First-principles data

Crystal; Space group; System; Theory; Result
Ga₄GeSb₂Te (100); I-42m; 6.0 Å thin film; DFT-r2SCAN; IP 4.86 eV
Hf₃C₂N; C2/m; -; DFT-r2SCAN; V/N 12.1 Å³ per atom